DFT results

r²SCAN + spin-orbit coupling run on tetragonal La3Ta2N5Se2 in I4/mmm finished: spin splitting ΔEVB = 0.00 meV, valence-band spin-splitting coefficient α = 0.00 eV Å, conduction-band spin splitting = 0.00 meV, conduction-band spin-splitting coefficient α = 0.00 eV Å
r²SCAN + spin-orbit coupling run on orthorhombic LuSCl in Pmmn finished: spin splitting ΔEVB = 0.00 meV, valence-band spin-splitting coefficient α = 0.00 eV Å, conduction-band spin splitting = 0.00 meV, conduction-band spin-splitting coefficient α = 0.00 eV Å
r²SCAN + spin-orbit coupling run on tetragonal RaHI in P4/nmm finished: spin splitting ΔEVB = 0.00 meV, valence-band spin-splitting coefficient α = 0.00 eV Å, conduction-band spin splitting = 0.00 meV, conduction-band spin-splitting coefficient α = 0.00 eV Å
r²SCAN + spin-orbit coupling run on orthorhombic RbLaNb2O7 in Imma finished: spin splitting ΔEVB = 0.00 meV, valence-band spin-splitting coefficient α = 0.00 eV Å, conduction-band spin splitting = 0.00 meV, conduction-band spin-splitting coefficient α = 0.00 eV Å
r²SCAN + spin-orbit coupling run on LaMgON in Pca21 finished: spin splitting ΔEVB = 0.00 meV, conduction-band spin splitting = 0.00 meV, conduction-band spin-splitting coefficient α = 0.10 eV Å
r²SCAN + spin-orbit coupling run on triclinic C8H10Br3NO8Pb in P-1 finished: spin splitting ΔEVB = 0.00 meV, valence-band spin-splitting coefficient α = 0.00 eV Å, conduction-band spin splitting = 0.00 meV, conduction-band spin-splitting coefficient α = 0.00 eV Å
r²SCAN + spin-orbit coupling run on monoclinic Rb2SnW3O12 in C2 finished: spin splitting ΔEVB = 3 meV, conduction-band spin splitting = 180 meV
r²SCAN + spin-orbit coupling run on tetragonal CsReO2F4 in P-42_1m finished: spin splitting ΔEVB = 2 meV, conduction-band spin splitting = 76 meV
r²SCAN + spin-orbit coupling run on triclinic C15H8ClFO2 in P-1 finished: spin splitting ΔEVB = 0.00 meV, valence-band spin-splitting coefficient α = 0.00 eV Å, conduction-band spin splitting = 0.00 meV, conduction-band spin-splitting coefficient α = 0.00 eV Å
r²SCAN + spin-orbit coupling run on orthorhombic C5H4O3 in P2_12_12_1 finished: spin splitting ΔEVB = 2 meV, conduction-band spin splitting = 0.00 meV
r²SCAN + spin-orbit coupling run on tetragonal FrAuPo2 in P4/mbm finished: spin splitting ΔEVB = 0.00 meV, valence-band spin-splitting coefficient α = 0.00 eV Å, conduction-band spin splitting = 0.00 meV, conduction-band spin-splitting coefficient α = 0.00 eV Å
r²SCAN + spin-orbit coupling run on CeCdV2O8 in I-4m2 finished: spin splitting ΔEVB = 0.00 meV, conduction-band spin splitting = 19 meV